Simulation summary

Cl1 I2 Na3 (Imm2, #44) | MACE-MPA-0 (machine-learned potential) (remark: doubtful: it relaxed to a cell whose proportions differ from the given one's by over 8%) | E_form: -1.51 eV/atom
CuAl2-type FeGe2, +1.5% [001] uniaxial strain | r2SCAN meta-GGA | volume per atom: 14.5 Å3/atom
Cd1 Hg1 Se2 (P4/mmm, #123), under an applied pressure of 1 GPa | PET-MAD-S 1.6 (machine-learned potential) | volume per atom: 23.2 Å3/atom
Se2 Sn1 (R-3m, #166) | r²SCAN+D3(BJ) | G_Hill: 18.43 GPa | modulus of elasticity (Hill average): 46.11 GPa | elastic stiffness coefficient c11: 111.0 GPa | elastic stiffness coefficient c12: 27.25 GPa | elastic stiffness coefficient c13: 10.85 GPa
Al2 Cu1 Ni1 (P4/mmm, #123) | optB86b-vdW+SOC | density of states within about 0.2 eV of the Fermi energy: 0.215 states/eV per atom
Co4 Ga3 Ru1 (P4/mmm, #123) | GGA-PBEsol | volume per atom: 11.5 Å3/atom
Br2 Cl1 K3 (P-3m1, #164) | HSE06 hybrid DFT | E_form: -1.98 eV/atom
Co2 Ga1 Ir2 Mg1 Ti2 (P-4m2, #115) | r²SCAN+SOC | density of states within about 0.2 eV of the Fermi energy: 0.329 states/eV per atom | maximum local spin moment: 1.136 μB | highest atom-resolved orbital moment mL in absolute value: 0.022 μB